Simulation summary

| Formula | Space group | Method | Average volume per atom [A^3/atom] |
|---|---|---|---|
| TiSi3C4 | P3m1 | DFT-PBEsol | 10.9 |
| ordered Si$_{0.875}$Ge$_{0.125}$ | Cm, no. 8 | DFT (LDA) | 19.8 |